r2SCAN run on Ti4SrO8 (No. 166), manganese-on-titanium substitution (site 1 of 2), sublattice concentration 1/8 (remark: doubtful: the cells may be in different spin or electronic states, so their differences needn't come from the stated change) finished: substitution energy = 2.03 eV
TM run on MnCsF4 (No. 85), zinc-on-manganese substitution, sublattice concentration 1/4 (remark: doubtful: it includes the strain energy of another functional's geometry) finished: substitution energy = 1.21 eV
PBEsol run on InPtMg, thin (110)-oriented layer, approx. thickness 11 Å, Ga instead of the outermost In finished: calculated electronic band gap = 0.00 eV
r²SCAN+D4 run on BeNaP(100) surface (No. 129), 9.4 Å thick finished: ionisation energy = 3.79 eV
r2SCAN run on Co5Ru3Si8 (No. 146), iridium-on-cobalt substitution (next to 7 Si), sublattice concentration 1/10 (remark: doubtful: it includes the strain energy of another functional's geometry) finished: substitution energy = -0.19 eV
r2SCAN run on Nb4Mo3Cr (P4/mmm), (110) surface, 9.0 Å film finished: work function Φ = 4.47 eV
PBEsol run on ZnLi4N2 (No. 166) (remark: without LO-TO splitting) finished: ω_max(Γ) = 708 cm^-1
LDA run on ZrCu2STe2 (No. 2), neutral zirconium-on-copper antisite (next to 1 Cu, 2 S, 2 Te and 2 Zr), 24-atom simulation cell, with respect to the elemental phases (remark: doubtful: it includes the strain energy of another functional's geometry) finished: defect formation enthalpy ΔHf = -0.35 eV
PET-OMat-S (machine-learned potential) run on InSrP (No. 129) finished: enthalpy of formation = -0.72 eV/atom
PBEsol run on Fe(11-20) surface (No. 191), 5.7 Å thick (remark: doubtful) finished: calculated electronic band gap = 0.00 eV; vs experiment: bulk Fe (phase not stated): band gap = 0 eV (a metal, no gap)
HSE06 run on GaPd4Y5(110) surface (No. 123), 9.8 Å thick finished: average DOS within approximately ±0.2 eV of the Fermi level = 0.473 states/eV per atom
HISS+SOC run on TiTe(010) surface (No. 62), 11.0 Å thick (remark: doubtful) finished: calculated lowest direct band-gap energy E_dir = 0.691 eV
PBEsol run on InZn3Ag3(0001) surface (No. 176), 7.0 Å thick finished: surface energy γ = 0.83 J/m²
LDA run on Pb5SSe2Te2 (I4mm), (010) surface, 9.3 Å film finished: ionisation energy = 4.78 eV
PBEsol run on Co8Nb3Ti (No. 156), zirconium-on-niobium substitution (next to 12 Co and 4 Nb), sublattice concentration 1/9 finished: substitution energy = -0.35 eV
r2SCAN run on SnVNbTi (No. 216) (remark: doubtful) finished: enthalpy of formation = -0.27 eV/atom
r²SCAN+D3(BJ) run on TiTaTe (P4/nmm) finished: a-axis length = 3.453 Å, lattice parameter c = 10.51 Å, crystallographic density Dx = 9.442 g/cm³, mean nearest-neighbor separation = 2.824 Å, mean interatomic distance between tantalum and its 14 nearest neighbouring atoms = 3.066 Å
PET-OMat-S (machine-learned potential) run on Zr3N4 (No. 166) finished: enthalpy of formation = -1.58 eV/atom
r²SCAN+SOC run on Ni5Pt3GeSi3 (No. 6), neutral platinum vacancy (10-fold site), 24-atom simulation cell, with respect to the elemental phases (remark: doubtful: it includes the strain energy of another functional's geometry) finished: defect formation enthalpy ΔHf = 1.28 eV
r2SCAN run on Bi2Ge3O9 (No. 176), boron-on-germanium substitution, sublattice concentration 1/6 finished: total spin moment per cell = 1 Bohr magnetons, maximum spin magnetic moment on a single atom = 0.368 Bohr magnetons
r2SCAN run on NiCoRu2(11-20) surface (No. 166), 6.5 Å thick (remark: doubtful) finished: surface energy γ = 2.61 J/m²
r2SCAN run on Al5GaCo6(010) surface (No. 65), 12.0 Å thick finished: work function Φ = 4.94 eV
HSE06 run on In6YLa5(001) surface (No. 71), 8.2 Å thick finished: work function Φ = 3.16 eV
r²SCAN+D3(BJ) run on W4S6TeSe (No. 6) finished: mean interatomic distance between tellurium and its 3 nearest neighbouring atoms = 2.699 Å, mean interatomic distance between selenium and its 3 nearest neighbouring atoms = 2.518 Å